DFT results

According to PBEsol, the point defect I_S in tetragonal ordered CdS0.5Se0.5 [P4/mmm] (substitution level 1/8) (remark: doubtful) has a substitution energy E_sub of 0.11 eV.
At the r2SCAN level, the point defect Sb_Bi in cubic Bi3Ba4 [I-43d] (substitution level 1/12) shows a substitution energy E_sub of -0.26 eV.
At the r2SCAN level, the point defect N_O (next to 1 Si) in sillimanite (Al2SiO5) (substitution level 1/20) shows a substitution energy E_sub of 5.16 eV.
At the PET-MAD-S 1.6 (machine-learned potential) level, N substituting for C in TaNbC [C2/m] (under +1.5% of biaxial strain in the (11-20) plane, 1 in 8) shows a substitution energy E_sub of -0.87 eV.
At the SevenNet-l3i5 (machine-learned potential) level, the point defect Al_Zn in chalcopyrite ZnGeAs2 (substitution level 1/8) shows a substitution energy E_sub of -0.36 eV.
According to PET-OMat-S (machine-learned potential), the point defect S_P in trigonal B3N2P [P3m1] (substitution level 1/4) has a substitution energy E_sub of 0.48 eV.
According to SevenNet-l3i5 (machine-learned potential), the point defect N_O in cubic Pd3CaO4 [Pm-3n] (substitution level 1/16) has a substitution energy E_sub of 2.68 eV.
At the PBE level, Hg substituting for Mg in Mg2Al5 [I4/mmm] (1 in 10) (remark: doubtful: it includes the strain energy of another functional's geometry) shows a substitution energy E_sub of 0.13 eV.